Simulation summary

Formula, Space group, Case, Method, Remark, Result
CoSi, P213, "free-standing 1.32 nm diameter [111] nanowire, 98 atoms per repeat, as Co49Si49, 300 K, current along the wire", r2SCAN meta-GGA, "not checked against measurements; magnetic here, unlike the bulk, perhaps spuriously; very sensitive to the Fermi level", ballistic Landauer conductance 1.20 G₀; ballistic electrical conductance divided by cross-section area 0.0685 ×10¹⁵ S/m²; (G_bal/A)/(G_bal/A)_bulk 1.02; (σ/τ)/(σ/τ)_bulk at equal constant τ 0.663; relative contribution of the majority spin channel to the total ballistic conductance 64 %
α-quartz SiO2, P3221, "P on Si's site next to P on Si's site, net spin 1 μB at charge -1 and 0 μB at charge -2, in a metastable form at charge -1", HSE06 hybrid DFT, one charge is never the lowest (negative U), ΔQ in the one-dimensional configuration coordinate diagram (-1/-2) 8.81 amu^½ Å; largest atomic displacement between the -1 and -2 charge states 0.93 angstrom
sapphire (Al₂O₃), -, "complex formed by lanthanum at the aluminum position and a vacancy on the oxygen sublattice, spin-polarized, total moment 0 μB at charge state +2 and 1 μB at charge state +1, not the lowest-energy structure but a metastable one at charge state +1", HSE06 hybrid DFT, such values missed their lab check, FWHM at 0 K of the luminescence from electron capture by a centre of charge +2 0.71 eV; emission bandwidth at 0 K for hole capture by a center of charge +1 0.73 eV
the gas-phase dissociative electron attachment e⁻ + FeI(CO)3 → FeI(CO)2⁻ + CO, -, -, CCSD(T)//ωB97X-D3(BJ), not checked against measurements; some of this molecule's thresholds have a large triples correction; a ground state's spin is unsure, thermochemical threshold Eth(0 K) -1.22 eV
ordered Ga₀.₇₅Al₀.₂₅P, No. 215, "lithium at the aluminum position, alloy with an ordered atomic arrangement", HSE06 hybrid DFT, a charge may not be stable, ε(+4/0) − Ev 0.16 eV; Ec − ε(+4/0) 2.13 eV
amorphous InGaZnO4 (cooled at 270 K/ps), -, "In atom (with a share of the trapped electrons; neighbours O at 2.10, 2.14, 2.26, 2.29 and 2.61 Å; nearest metal Zn at 2.87 Å; 1.84 Å from the defect) at an O vacancy with one H 2.3 Å away (charge -1; as H on metal; the missing O was bonded to 2 In and 2 Zn; the metals nearest to the vacant site are Zn at 1.6 Å, In at 1.8 Å, Zn at 1.9 Å, In at 2.3 Å and Ga at 3.4 Å)", r2SCAN meta-GGA, "not checked against measurements; a learned potential made the glass; it may ionize in a larger cell; metals trap two of the electrons, and in HSE06 such forms are almost never as stable as charge +1; without the cell's charged background, about 0.2 eV higher per unit of positive charge; with the core hole its sign may differ", In 1s BE shift (initial state only) vs. mean In BE of the defect-free film -0.09 eV; initial-state In 1s core-level binding energy shift relative to the same atom in the defect-free structure 0.28 eV
Si(100)-2×1 fully terminated by H–Si–Si–H dimers, -, "reaction Si-H* + Ti(OMe)4 → Si-Ti(OMe)3* + MeOH (ligand exchange on a hydrogen-ended surface), 1.18 nm² supercell", r²SCAN+rVV10, -, TS bond length of the new H-O bond 1.10 angstrom; TS bond length of the new Ti-Si bond 3.57 angstrom; saddle-point distance R(Si···H) of the bond broken in the reaction 1.98 angstrom; saddle-point distance R(Ti···O) of the bond broken in the reaction 2.00 angstrom
"initially bare GaAs(110), after adsorbing 22.2 F per nm²", -, "reaction 1/2 F2(g) → F(surface), 1.35 nm² cell", r²SCAN+rVV10, "this method missed its lab check on metals; a rebuilt layer, which a real surface needn't reach", mean energy of reaction for building up this coverage from zero -3.43 eV; average ΔE of reaction over the coverage range from 17.7 per nm² to the present coverage -3.37 eV